First-principles data

Calculations on orthorhombic Mg3Hg2S4Te (Imm2, No. 44) with PBEsol yield an average electron effective mass of 0.13 m_0.